DFT results

Compound; System; Theory; Remark; Result
Mo(CH3)Cl3 on Mo(111); -; r2SCAN+rVV10//rev-vdW-DF2; "the same calculation in rev-vdW-DF2 missed its lab check; some starts fell apart, so it may be short-lived"; formation energy relative to Mo(s), CH4(g), HCl(g) and H2(g) -6.12 eV
BN(C(CH3)(NCH3))(CH3) surface species on ruthenium (0001); -; RPBE//rev-vdW-DF2; the same calculation in rev-vdW-DF2 missed its lab check; formation energy w.r.t. BH3(g) + NH3(g) + CH4(g) + H2(g) 3.03 eV
AlH3F adsorbed on Rh(111); -; RPBE//rev-vdW-DF2; the same calculation in rev-vdW-DF2 missed its lab check; formation energy w.r.t. Al(s) + HF(g) + H2(g) -3.69 eV
N on O's site in amorphous InGaZnO4 (cooled at 270 K/ps); at an O site originally bonded to Ga at 1.84 Å, Zn at 2.05 Å, In at 2.14 Å, Zn at 2.18 Å, Fermi level at the conduction band minimum, against ½N2 and ½O2; HSE06 (relaxed in HSE06); "a learned potential made the glass; not checked against measurements, and a related check on crystals missed; one site in one model"; "E^f (q = +1) 6.29 eV; E^f (q = 0) 4.92 eV; E^f (q = -1) 3.76 eV"